Computed values

crystal & symmetry & case & functional & remark & result \\
\hline
wurtzite AlN & P63mc & Ge on Al's site next to Hf on Al's site, charge -1, spin 1/2, about Cs symmetry, nucleus: N with 3 Al at 1.88 to 1.90 Å and 1 Ge at 2.00 Å, 4.11 Å from the atom with the most spin, mean of 2 alike & DFT-HSE06 & - & isotropic ¹⁴N hyperfine coupling a 15.6 MHz; axial ¹⁴N hyperfine coupling b (A∥ = a + 2b) 1.43 MHz; quadrupole coupling eQVzz/h of ¹⁴N 1.43 MHz; field-gradient asymmetry η 0.17; net spin on the atom (in its Voronoi cell) 0.030 electrons; net s spin on the atom (in its PAW sphere) 0.005 electrons \\
wurtzite gallium(III) nitride & P6$_{3}$mc & Cd atom occupying a Ga lattice site next to the Ga self-interstitial, charge +1, spin 1/2, about Cs symmetry, nucleus: N with 3 Ga at 1.90 to 1.92 Å and 1 Cd at 2.21 Å, 2.73 Å from the atom with the most spin, mean of 2 alike & DD-PBE0 on HSE06 geometries & this charge is never the stable one & isotropic ¹⁴N hyperfine coupling a 39.6 MHz; axial ¹⁴N hyperfine coupling b (A∥ = a + 2b) 5.06 MHz; quadrupole coupling eQVzz/h of ¹⁴N -0.77 MHz; net spin on the atom (in its Voronoi cell) 0.104 electrons \\